When the gas-phase ligand exchange Ni(tmeda)Cl2 + SiH3N(CH3)2 → Ni(N(CH3)2)(tmeda)Cl + SiH3Cl (tmeda: tetramethylethylenediamine) is calculated with ωB97X-D3(BJ), the Ni–Cl bond distance (reacting bond, first reactant) is 2.21 Å, the MBO of the reacting Ni–Cl bond in reactant 1 is 0.83, the Hirshfeld charge q_Ni in reactant 1 is 0.28 e, the length of the silicon–nitrogen bond that reacts in the second reactant is 1.72 Å, the Mayer bond order of the reacting Si-N bond in the second reactant is 1.11 and the q_Hirshfeld(Si) in reactant 2 is 0.34 e.